Computed values

We ran TASK on ordered In0.25Ga0.75P0.25Sb0.75 in Amm2 (biaxially strained by -3% in the (100) plane) and found that its energy at which optical absorption first reaches 10 per micrometre is 2.154 eV, its optical reflectance for 589 nm light is 35.58 %, its optical constant n at 589 nm is 3.912, its optical constant n at 193 nm is 1.422 and its optical constant k at λ = 193 nm is 2.639.
When Sn4SO7 in R3 is calculated with revTPSS, the energy at which optical absorption first reaches 10 per micrometre is 2.899 eV, the optical reflectance for 589 nm light is 19.74 %, the optical constant n at 589 nm is 2.562, the optical constant k at λ = 589 nm is 0.285, the optical constant n at 193 nm is 2.413 and the optical constant k at λ = 193 nm is 0.976.